{"compound": "La3Cu", "space_group": "P4/mmm", "method": "WC", "calculated band gap [eV]": 0.0}
{"compound": "Mg3NiO4", "space_group": "Pm-3m", "system": "-1.5% uniaxial strain along [110]", "method": "HSE06 hybrid DFT", "calculated band gap [eV]": 5.0}
{"compound": "rubidium platinum selenide (Rb2PtSe2)", "space_group": "Immm", "system": "+3.6% biaxial (100) strain at constant perpendicular cell length", "method": "B3LYP", "calculated band gap [eV]": 2.3}
{"compound": "yttrium indium gallium nitride (Y2In2GaN5)", "space_group": "R-3m", "system": "-2.25% biaxial (10-10) strain at constant perpendicular cell length", "method": "DFT-LDA", "calculated band gap [eV]": 1.6}
{"compound": "cesium sodium bismuth bromide (CsNa2BiBr6)", "space_group": "R3", "system": "biaxial ε∥ = +1.2%, (0001) plane", "method": "r²SCANh", "calculated band gap [eV]": 4.5}
{"compound": "Ga2AlBAs4", "space_group": "P3m1", "system": "lattice parameters set to Ga2AlBP4 values", "method": "r²SCAN+SOC", "calculated band gap [eV]": 0.3}
{"compound": "MgZn7S7Se", "space_group": "P3m1", "method": "DFT-LDA", "calculated band gap [eV]": 1.6}
{"compound": "Pb6SSeTe4", "space_group": "P3m1", "method": "HISS", "calculated band gap [eV]": 1.2}